Calculated properties

| Compound | System | Functional | Remark | Energy of the final state relative to the neutral dangling bond alone and HF in the gas [eV] |
|---|---|---|---|---|
| Ge dangling bond backed by two Si and one Ge near the interface of SiO₂ on relaxed Si₀.₇₅Ge₀.₂₅(001) | 0.9 Å into the Si0.75Ge0.25 from interface 1, total charge 0, reaction: Ge• + HF → Ge-F + H | HSE06 | one path at one site in one model; the released atom ends up bonded, not free; the products have a lower arrangement; not checked against measurements | 0.50 |